Calculated properties

Within LDA, K2H6SnO6 (R-3, No. 148) (remark: doubtful: it includes the strain energy of another functional's geometry) is found to have an E_form of -1.6 eV atom⁻¹.
Y3FeCu (P6_3/m, No. 176) was studied in MACE-MPA-0 (machine-learned potential), where its E_form equals 0.0 eV atom⁻¹.
Within r²SCAN, TiGeO4 (Cmmm, No. 65) (remark: doubtful: it includes the strain energy of another functional's geometry) is found to have an E_form of -2.6 eV atom⁻¹.
Within GGA-PBEsol, Na2PdAs2 (Cmcm) (remark: doubtful: it includes the strain energy of another functional's geometry) is found to have an E_form of -0.3 eV atom⁻¹.
Within AM05, Hf8BN3O4 (R-3m, No. 166) (remark: doubtful: it includes the strain energy of another functional's geometry) is found to have an E_form of -2.1 eV atom⁻¹.
ordered Zn0.125Cd0.875Te (P3m1, No. 156) was studied in GGA-PBE (remark: doubtful: it includes the strain energy of another functional's geometry), where its E_form equals -0.4 eV atom⁻¹.
BaSrTi2O6 (Pmm2) was studied in SevenNet-0 (machine-learned potential), where its E_form equals -3.2 eV atom⁻¹.
ordered TiGe0.5Si1.5 (C2, No. 5) was studied in GGA-PBE, where its E_form equals -0.5 eV atom⁻¹.